{"compound": "Sb₈Se₃S₉", "space_group": "#2", "system": "(001) slab", "method": "r2SCAN+rVV10", "γ_surf [J m-2]": 0.23}
{"compound": "BiInO₃", "space_group": "#15", "system": "(111) slab, another cut", "method": "r2SCAN", "γ_surf [J m-2]": 0.82}